formula & symmetry & case & functional & remark & result \\
\hline
amorphous Al$_{2}$O$_{3}$ with 7.2 OH/nm² & - & reaction O-[C3H9Si]* + AlMe2(OiPr) → O-AlMe(OiPr)* + [C3H9Si]Me (AlMe2(OiPr) = isopropoxodimethylaluminium) at a full inhibitor layer of (dimethylamino)trimethylsilane (bound by SiMe3(NMe2) + H* → SiC3H9* + C2H7N; 2.7 per nm²), less one molecule per cell,, 1.11 nm² cell, gas at 10 Pa & transition-state theory on r²SCAN+rVV10 & not checked against measurements; a higher saddle may lie on the way; one patch of a glass that a learned potential made; the slab has a lower form; with estimated vibrations & log10 A (s⁻¹), reaction from the adsorbed state, 250 °C 13.1; log10(k/s⁻¹) from the adsorbed state at 250 °C -6.5 \\
lone platinum atom on a free-standing one-layer 1H-WSe$_{2}$ membrane with one vacant Se column (two Se atoms missing) & - & where it lands, in a periodic sheet of 79 atoms & HSE06+rVV10 on r²SCAN+rVV10 geometries & - & highest occupied eigenvalue aligned to the electrostatic vacuum potential on the atom's side -5.49 eV; energy of the lowest unoccupied state referenced to the atom-side vacuum level -3.76 eV \\
3C-silicon carbide & F-43m & point defect P$_{\mathrm{Si}}$, charge +1, no free-carrier scattering, 1e20 defects/cm³ & PBEsol (partly with r²SCAN force constants) + T-matrix and Boltzmann transport & the same calculation in r2SCAN missed its lab check on dopants that give free carriers; the defect's scattering is probably a little low & decrease in the lattice contribution to the thermal conductivity at 300 K 5.1 %; increase in thermal resistivity at 300 K 0.11 m K/kW \\
amorphous In-Ga-Zn oxide (In:Ga:Zn = 2:1:1) & - & O atom (bonded to 2 In and 2 Zn at 1.90 to 2.25 Å), defect-free, quenched sample 7 & LAK on r²SCAN geometries & such values missed their lab check; a learned potential made the glass; the sign means little, as η is near 1 & ¹⁷O QCC (C_Q) 1.33 MHz \\
interstitial chlorine in amorphous indium zinc oxide (In:Zn = 1:1) & - & at a site where it rests at charge -1 as a chloride ion, with Cl bonded to Zn at 2.56 Å, In at 2.62 Å, In at 2.80 Å, Fermi level at the conduction band minimum, against ½Cl2 & HSE06 (relaxed in HSE06) & a learned potential made the glass; not checked against measurements; one site in one model; includes a lasting rearrangement of the glass & E^f (q = -1) -0.20 eV \\
MoC & P-6m2 & Co on Mo's site & PBEsol on r²SCAN geometries & not checked against measurements & heat of solution of cobalt (references: bulk Co and bulk Mo) 2.36 eV \\
CF$_{3}$C(O)OC(O)CF$_{2}$ + F⁺ + 2e⁻ channel in the electron ionization of gas-phase (CF$_{3}$CO)$_{2}$O & - & parent molecule: trifluoroacetic anhydride & PBE0-D3(BJ)//ωB97X-D3(BJ) & - & thermochemical threshold E$_{th}$(0 K) 22.09 eV \\
O in place of one Si atom 4.5 Å below the Mo/Si-terminated tetragonal MoSi2(110) surface & - & - & rev-vdW-DF2 & this method missed its lab check on pure metals & O_Si defect formation energy with chemical potentials from gas-phase H$_{2}$O minus H$_{2}$ for O and the elemental solid for Si 3.53 eV \\
In-substituted wurtzite GaN (33.3% cation-site substitution) & - & (0001) film at -1% biaxial strain, one quasi-random Ga32In16N48 cell, single domain & r²SCAN & the same calculation in r2SCAN+rVV10 missed its lab check & d33,f (clamped film, out-of-plane) 2.28 pm/V \\
alpha-quartz silica & - & Al$_{\mathrm{Si}}$–F$_{\mathrm{i}}$ complex, charge +1, spin 1/2, about C1 symmetry, nucleus: O with 2 Si at 1.60 to 1.63 Å, 2.52 Å from the atom with the most spin & r²SCAN on HSE06 geometries & a lower, rearranged state exists; HSE06, which gave the structure, may spread the hole too far; in a test radical the isotropic part was over 25% off the all-electron value & ¹⁷O A$_{iso}$ -15.4 MHz; ¹⁷O anisotropic HFCC A$_{aniso}$ (A∥ = A$_{iso}$ + 2A_aniso) -18.2 MHz \\
splitting of surface-bound CHCHCHC into surface-bound CCHCHC and one hydrogen adatom on the silicon/titanium-terminated (131) face of C54 TiSi$_{2}$ (a-axis shortest, c-axis longest) & - & - & RPBE//rev-vdW-DF2 & - & activation barrier relative to the adsorbed reactant 1.09 eV \\
gas-phase reaction [WF5]2 → 2 WF5 & - & - & a collision-limit estimate on CCSD(T)//PBE0-D3(BJ) & not checked against measurements; a ground state's spin is unsure & upper bound on log10(k∞/s⁻¹) at 200 °C 3.2; upper bound on log10(k∞/s⁻¹) at 300 °C 6.2; upper bound on log10(k∞/s⁻¹) at 400 °C 8.2 \\
monoclinic hafnium oxide & - & point defect C$_{\mathrm{O}}$, on the O site with 4 Hf neighbours at a mean 2.20 Å, net spin 1 μB at charge -1 and 0 μB at charge -2 & r²SCAN & one charge is never the lowest (negative U); the host also self-traps holes; such energies were too low in their lab check & vertical transition energy for radiative hole capture, initial charge state -2 1.37 eV; E$_{opt}$ (vertical), hole photoionization to the valence band from charge -1 3.20 eV \\
clean Cu(111) & - & etch step SF6(g) → F (on 2 Cu) + F (on 3 Cu) + SF4 (on 1 Cu), where the SF4 is held only through its F, with no bond from its S to the surface (SF6 breaking its S-F bond), 0.88 nm² cell & transition-state theory on rev-vdW-DF2//r²SCAN+rVV10 & not checked against measurements; a structure isn't fully relaxed & log10 of the reaction rate per free site (s⁻¹) from the gas at 1 Torr and 25 °C 3.1; log10 of the reaction rate per free site (s⁻¹) from the gas at 1 Torr and 250 °C 3.6; log10 of the reaction rate per free site (s⁻¹) from the gas at 1 Torr and 600 °C 4.2; log10(k/s⁻¹) from the adsorbed state at 25 °C 11.1 \\
PH$_{2}$(a) → PH(a) + H(a) on the Ir(111) facet & - & - & harmonic transition-state theory on optB88-vdW//rev-vdW-DF2 & the same calculation in rev-vdW-DF2 missed its lab check on barriers & 200 °C forward rate constant, log10(k/s⁻¹) 10.2; 300 °C forward rate constant, log10(k/s⁻¹) 10.7; 400 °C forward rate constant, log10(k/s⁻¹) 11.0; log₁₀(k_−1/s⁻¹), reverse step, per site with θ = 1 for each reacting adsorbate, T = 300 °C 5.3 \\
the gas-phase reaction CH3N(CH3)CH2C(CH3)O → CH3C(CH2)O + N(CH3)2 & - & - & ωB97M-V//PBE0-D3(BJ) & not checked against measurements & molar enthalpy of reaction at 298 K 300.5 kJ mol⁻¹ \\
homogeneous gas reaction in which WOCl$_{4}$ and Zn(C$_{2}$H$_{5}$)$_{2}$ swap ligands to yield WO(C$_{2}$H$_{5}$)Cl$_{3}$ and Zn(C$_{2}$H$_{5}$)Cl & - & - & PBE0-D3(BJ)//ωB97X-D3(BJ) (ωB97X-V for some structures) & not checked against measurements & enthalpy of activation at 298 K (singlet pathway, from separated reactants) -23.6 kJ mol⁻¹ \\
CO adspecies on the Al termination of Al$_{3}$Ta(110) & - & - & optB88-vdW//rev-vdW-DF2 & the same calculation in rev-vdW-DF2 missed its lab check on binding energies & adsorption Gibbs free energy ΔG$_{ads}$(T, p) at T = 200 °C and p = 10 Pa, harmonic approximation 0.25 eV; adsorption Gibbs free energy ΔG$_{ads}$(T, p) at T = 300 °C and p = 10 Pa, harmonic approximation 0.48 eV; adsorption Gibbs free energy ΔG$_{ads}$(T, p) at T = 400 °C and p = 10 Pa, harmonic approximation 0.71 eV \\
atomic hydrogen adsorbed on the clean (110) facet of W & - & coverage 0.88 per nm² & vdW-DF2 & - & minimum H-W distance between adsorbate H and surface W 1.93 Å \\
tantalum (Ta) & Im-3m & self-supporting film (orientation (111), thickness 0.48 nm), 5 atomic layers, 300 K, current along [10-1] & r²SCAN & not checked against measurements; magnetic here, unlike the bulk, perhaps spuriously; functionals differ widely on its moments & ballistic conductance divided by width (G$_{b}$/W) 3.76 G₀/nm; area-normalized ballistic conductance 0.610 ×10¹⁵ S/m²; Sharvin conductance per unit area relative to the bulk value 0.359; ratio of electrical conductivity to that of the bulk for a common constant relaxation time 0.208; percentage of ballistic conductance from the spin channel that dominates transport 50 % \\
gas-phase reaction CH3CH2OH + SiF(OSiH3)3 → HF + Si(OSiH3)3(OCH2CH3) & - & second reactant: a molecular model of a fluoride; surface modeled: silica & ωB97X-D3(BJ) & - & bond length r(H–O) (reactant 1, reacting bond) 0.96 Å; Mayer bond order of the reacting H-O bond in the first reactant 0.98; separation between the Si and F atoms of the second reactant's reacting bond 1.58 Å; Mayer bond order (MBO) of the reactive Si–F bond in the second reactant 1.22; net atomic charge of the reacting Si in reactant 2 by Hirshfeld partitioning 0.63 e \\
w-Al$_{0.75}$Sc$_{0.25}$N with 6.25% Hf and 2.08% compensating vacancies on the cation sublattice & - & (0001) film at -3% biaxial strain, one quasi-random Al32Sc12Hf3N48 cell, single domain & LDA & not checked against measurements & 33 component of the piezoelectric stress tensor e 2.13 C/m²; 31 component of the piezoelectric stress tensor e -0.81 C/m²; 15 component of the piezoelectric stress tensor e -0.47 C/m²; e31,f piezoelectric coefficient of a substrate-clamped film -2.00 C/m² \\
diamond (carbon) & - & As$_{\mathrm{C}}$–Mg$_{\mathrm{C}}$ complex, in its lowest form at each charge & DD-r²SCAN & - & lowest principal elastic dipole moment at charge 0 (positive sign: defect expands the lattice) 24.8 eV; middle principal value of the elastic dipole tensor P$_{ij}$ at q = 0 (positive = expands the crystal) 69.2 eV; largest principal value of the elastic dipole tensor in charge state 0 (positive for lattice expansion) 69.2 eV \\
unfunctionalized Cu$_{2}$O(111) & - & ordered monolayer of the amine C18H39N (R-NH2 → RNH2*, R = octadecyl), 4.84 molecules per nm², 3 per cell & rev-vdW-DF2 & a non-stoichiometric surface may be more stable; not every molecule is bonded to the surface; includes a rearrangement of the surface & N$_{gauche}$ in the tails 0 per cell; avg. no. of bonds to substrate 0.67 per molecule; mean bond length between adsorbate N and surface Cu 1.94 Å \\